Simulation summary

compound, space group, theory, result
NaHgPaCl6, P-31c, r2SCAN+rVV10, Bader partial charge averaged over Na sites 0.88 e; Bader partial charge averaged over Hg sites 0.07 e; Bader partial charge averaged over Pa sites 2.66 e; Bader partial charge averaged over Cl sites -0.60 e
Hf4AuSiC2, P-6m2, r2SCAN, Bader partial charge averaged over Hf sites 1.76 e; Bader partial charge averaged over Au sites -1.39 e; Bader partial charge averaged over Si sites -1.23 e; Bader partial charge averaged over C sites -2.22 e
C18H15AlCl3P, P-1, r2SCAN+rVV10, Bader partial charge averaged over Al sites 2.41 e; Bader partial charge averaged over C sites -0.14 e; Bader partial charge averaged over P sites 1.57 e; Bader partial charge averaged over H sites 0.07 e; Bader partial charge averaged over Cl sites -0.83 e
Tm2V2O7 pyrochlore, -, r2SCAN+U, Bader partial charge averaged over Tm sites 2.24 e; Bader partial charge averaged over V sites 2.26 e; Bader partial charge averaged over O sites -1.28 e
Sr4Bi2S, Cmce, r2SCAN+rVV10, Bader partial charge averaged over Sr sites 1.41 e; Bader partial charge averaged over Bi sites -2.04 e; Bader partial charge averaged over S sites -1.57 e
Rb3LaEr2Te6, C2/m, r2SCAN+rVV10, Bader partial charge averaged over Rb sites 0.78 e; Bader partial charge averaged over La sites 1.76 e; Bader partial charge averaged over Er sites 1.82 e; Bader partial charge averaged over Te sites -1.29 e
La5CoRe3O16, P-1, r2SCAN+U, Bader partial charge averaged over La sites 2.20 e; Bader partial charge averaged over Co sites 1.40 e; Bader partial charge averaged over Re sites 2.44 e; Bader partial charge averaged over O sites -1.23 e
BaBi2F12, P-1, r2SCAN+rVV10, Bader partial charge averaged over Ba sites 1.79 e; Bader partial charge averaged over Bi sites 3.01 e; Bader partial charge averaged over F sites -0.65 e
Y3Mg2CrS8, R-3m, r2SCAN, Bader partial charge averaged over Y sites 2.04 e; Bader partial charge averaged over Mg sites 1.69 e; Bader partial charge averaged over Cr sites 1.46 e; Bader partial charge averaged over S sites -1.37 e
ScCoIrB2, I-4m2, r2SCAN, Bader partial charge averaged over Sc sites 1.69 e; Bader partial charge averaged over Co sites -0.05 e; Bader partial charge averaged over Ir sites -1.05 e; Bader partial charge averaged over B sites -0.29 e
La2YSi2, P4/mbm, r2SCAN, Bader partial charge averaged over La sites 1.17 e; Bader partial charge averaged over Y sites 0.99 e; Bader partial charge averaged over Si sites -1.67 e
ScCo2B4, Immm, r2SCAN, Bader partial charge averaged over Sc sites 1.57 e; Bader partial charge averaged over Co sites 0.27 e; Bader partial charge averaged over B sites -0.53 e